* Y3PdMg2 (space group P4/mmm, No. 123): PET-OMat-S (machine-learned potential) B_0 50 GPa
* MnFe6 (space group C2/m, No. 12): MACE-MPA-0 (machine-learned potential) (remark: not the ground state) average volume per atom 10.8 Å3/atom
* CClN (space group R3m, No. 160): rVV10 computed VBM–CBM gap 5.46 eV
* orthorhombic InVO4: DD-r2SCANH computed VBM–CBM gap 6.02 eV